DFT results

formula & symmetry & method & spin-fluctuation repulsion parameter μₛ \\
\hline
Zr6TiN6H2 & R-3m & DFT (LDA) & 0.07 \\